DFT results

Formula & Symmetry & Theory & Result \\
\hline
TbHf15Ti16Al16 & P-3m1 & r2SCAN & volumetric mass density 7.63 g/cm3; ΔE vs. competing phases 36 meV atom⁻¹; DOS(E$_F$) 0.83 per eV per atom \\
La$_3$Si$_4$ (lanthanum silicide) & Immm & r2SCAN & V/N 24.0 Å^3/atom \\